LiNbO3-type ZnSnO3 (space group R3c) was studied in r²SCAN, where its hole mass in the heaviest direction equals 6.29 mₑ, its holes' distance to the next band at their edge equals 0.00 eV, its electrons' least distance to the next band, among the states near their edge equals 4.43 eV and its holes' least distance to the next band, among the states near their edge equals 0.00 eV.